Simulation summary

NiCuSn (P42/mmc) / r2SCAN / formation energy per atom -0.05 eV/atom
Ag3YCa (Cmcm, #63) / r2SCAN / formation energy per atom -0.24 eV/atom
orthorhombic lanthanum rhodate / r2SCAN / formation energy per atom -2.39 eV/atom
InAu2La8 (C2/m, #12) / r2SCAN / formation energy per atom -0.39 eV/atom
Fr3NaCl4 (Amm2) / r²SCAN+rVV10 / formation energy per atom -2.16 eV/atom
AlGa12Y2 (P4/nbm, #125) / r2SCAN / formation energy per atom -0.27 eV/atom
Al3Y2 (Cmce, #64) / r2SCAN / formation energy per atom -0.48 eV/atom
RbBiGeSe3 (P21/m) / r²SCAN+rVV10 / formation energy per atom -0.67 eV/atom
PuNaFr2I6 (Fm-3m, #225) / r²SCAN+U / formation energy per atom -1.62 eV/atom
Y2PrCs3Se6 (C2/m, #12) / r²SCAN+rVV10 / formation energy per atom -2.03 eV/atom
RuLa6Te5 (C2/m, #12) / r²SCAN+rVV10 / formation energy per atom -1.59 eV/atom
C14H20O8 (C2, #5) / r²SCAN+rVV10 / formation energy per atom -0.42 eV/atom
SnGaZr2 (P2_1/m, #11) / r2SCAN / formation energy per atom -0.65 eV/atom
HoNaP2O7 (P2_1/c, #14) / r2SCAN / formation energy per atom -2.89 eV/atom
Cu3BiCs2F12 (R-3m, #166) / r²SCAN+U / formation energy per atom -2.28 eV/atom
InLa2CaN (P4/mmm, #123) / r²SCAN+rVV10 / formation energy per atom -1.03 eV/atom
MnCu2I4 (P-42m, #111) / r²SCAN+U+rVV10 / formation energy per atom -0.43 eV/atom
C17H11IN6 (Cc) / r²SCAN+rVV10 / formation energy per atom 0.12 eV/atom
AlCu6Sc2 (P-3m1, #164) / r2SCAN / formation energy per atom -0.23 eV/atom
Ga3Ir4MgY2 (P-4m2, #115) / r2SCAN / formation energy per atom -0.75 eV/atom
NaRh2O4 (Pnma) / r2SCAN / formation energy per atom -1.21 eV/atom
MgPd4Sn2 (R-3m) / r2SCAN / formation energy per atom -0.52 eV/atom
Pd3Mg2Ba (P6/mmm, #191) / r2SCAN / formation energy per atom -0.59 eV/atom
In3Sr2Ba2 (R-3m, #166) / r2SCAN / formation energy per atom -0.47 eV/atom